DFT results

## the gas-phase oxidative addition Co(CO)2(NO) + CH3CH2I → Co(C2H5)I(CO)2(NO)
PBE0-D3(BJ)//ωB97X-D3(BJ) results
remark: the same calculation in ωB97M-V missed its lab check on activation energies; spin-contaminated; backside and radical paths weren't searched
Δ‡H at 298 K (singlet PES, referenced to separated reactants): 55.6 kJ mol⁻¹

## o-HfO2 (Pca2₁, polar), (011) film, -2% biaxial strain, homogeneous switching via the tetragonal phase
r2SCAN+rVV10 results
VTS per cation: 32.56 Å^3
calculated band gap (at the transition state): 5.21 eV

## beta-silicon nitride (space group P6_3/m), P substituting for Si paired with C substituting for Si, charge 0, spin 1/2, about C1 symmetry, nucleus: N with 1 C at 1.44 Å and 2 Si at 1.75 to 1.76 Å, 1.44 Å from the atom with the most spin
DD-PBE0 on HSE06 geometries results
isotropic part of the nitrogen-14 hyperfine tensor: -3.05 MHz
b(¹⁴N) in A∥ = a + 2b: 3.27 MHz
¹⁴N quadrupole coupling constant e²qQ/h: -3.39 MHz
spin-up minus spin-down electron count in the atom's Voronoi cell: 0.062 electrons

## NH2 on unpassivated CoSi2(111), Si-Co-Si trilayer-terminated, non-dissociative adsorption, θ = 0.91 nm⁻²
vdW-DF2 results
remark: not checked against measurements
electronic adsorption energy ΔE_ads, exothermic negative: -2.91 eV